{"formula": "NaKPdH2", "sg": "I4mm", "xc": "PET-OMAD-S (machine-learned potential)", "remark": "without LO-TO splitting", "highest zone-center phonon frequency [cm-1]": 1689}
{"formula": "In2SeS", "sg": "R3m", "xc": "PBEsol", "remark": "without LO-TO splitting", "highest zone-center phonon frequency [cm-1]": 197}
{"formula": "intermetallic MnCuAl", "sg": "P4/nmm", "xc": "HSE12", "remark": "without LO-TO splitting", "highest zone-center phonon frequency [cm-1]": 363}
{"formula": "yttrium gallium oxide (YGaO3)", "sg": "Pcca", "xc": "MACE-MPA-0+D3(BJ) (machine-learned potential)", "remark": "without LO-TO splitting", "highest zone-center phonon frequency [cm-1]": 709}